At the r2SCAN level, Ga5In [#71] shows a reflectivity (450 nm) of 85 %, a reflectivity (550 nm) of 84 %, a reflectivity (633 nm) of 83 % and a reflectivity (650 nm) of 83 %. According to r2SCAN, Ga2Ni4ZrHf [#187] has a reflectivity (450 nm) of 46 %, a reflectivity (550 nm) of 45 %, a reflectivity (633 nm) of 40 % and a reflectivity (650 nm) of 41 %. According to r2SCAN, AgIrCa2C [#123] has a reflectivity (450 nm) of 40 %, a reflectivity (550 nm) of 40 %, a reflectivity (633 nm) of 42 % and a reflectivity (650 nm) of 47 %. According to r²SCAN+rVV10, Ti3Te2 [#139] has a reflectivity (450 nm) of 45 %, a reflectivity (550 nm) of 44 %, a reflectivity (633 nm) of 48 % and a reflectivity (650 nm) of 47 %. At the r2SCAN level, ZrMgSb [#139] shows a reflectivity (450 nm) of 39 %, a reflectivity (550 nm) of 39 %, a reflectivity (633 nm) of 35 % and a reflectivity (650 nm) of 37 %. According to r2SCAN, SrPb2PtO6 [P21/c] has a reflectivity (450 nm) of 22 %, a reflectivity (550 nm) of 17 %, a reflectivity (633 nm) of 14 % and a reflectivity (650 nm) of 15 %. At the r2SCAN level, InGa3 [Cmcm] shows a reflectivity (450 nm) of 88 %, a reflectivity (550 nm) of 87 %, a reflectivity (633 nm) of 87 % and a reflectivity (650 nm) of 87 %. According to r2SCAN, Al3ZnMg [#11] has a reflectivity (450 nm) of 86 %, a reflectivity (550 nm) of 85 %, a reflectivity (633 nm) of 84 % and a reflectivity (650 nm) of 84 %.